DFT results

Calculations on the potassium silver sulfide K5AgS3 (space group P-62m) (+1.5% biaxial strain parallel to (0001)) with DFT-PBE (remark: doubtful) yield a hole mass (harmonic mean over directions) of 4.750 m_e.

Calculations on V3Cu3AlO8 (space group C2/m) with PBE+U yield a net magnetic moment of 0.1 μB per atom.

With PET-OMAD-S (machine-learned potential), we obtain for cubic perovskite rubidium magnesium fluoride a volume of 13 Å³ per atom.

With HSE06@PBE, we obtain for a two-dimensional crystal of ZrPtS2Se2 (remark: doubtful) an electron affinity of 5.0 eV.

Calculations on the lanthanum cadmium tin oxide La2CdSnO6 (space group P21/c) (strained +2.4% in shear between [100] and [010]) with DFT-PBEsol (remark: doubtful) yield a hole mass (harmonic mean over directions) of 1.040 m_e.

With SevenNet-l3i5 (machine-learned potential), we obtain for the cadmium scandium aluminum telluride CdScAlTe4 (space group I-4) a lowest optical phonon at the zone centre (negative if imaginary) of 43.63 cm⁻¹.

Calculations on ScTaNb2Mn2 intermetallic (space group Imm2) (-2% biaxial strain parallel to (001)) with RPBE yield a density of states within about 0.2 eV of the Fermi level of 0.691 states/eV per atom.

Calculations on copper silver selenide (AgCuSe) (space group P4/nmm) with DFT-PBEsol yield a formation energy of 0.0 eV per atom.